Simulation summary

clean Cu(111), surface Cu atom (bonded to 9 Cu, and to C of the adsorbate; 0.1 Å above the adsorbate-free surface's top heavy atom; one of 3 alike) beside reacted ZnMe2 (split into CH3Zn (on Cu) and CH3 (on Cu)), adsorbed at an areal density of 1.14/nm² by r2SCAN+rVV10 (remark: other products may be lower) → shortest Cu–Cu bond length 2.51 Å, longest Cu–Cu bond length 2.55 Å, surface–adsorbate Cu–C bond length 2.19 Å